Calculated properties

HSE06+D3 gives a 2D sheet of monoclinic BiIn2Sb3Te9 (Cm) (1 layer) an E_vac − E_CBM of 4.7 eV.